Simulation summary

Crystal & Symmetry & Theory & Result \\
\hline
Sc2In3N5 & Imm2 & HSE06 & calculated VBM–CBM gap 1.93 eV \\
TaRhIr2 & P4/mmm & HSE06 & average DOS within approximately ±0.2 eV of the Fermi level 0.241 states/eV per atom; average electron speed at the Fermi level 8.007 10⁵ m/s \\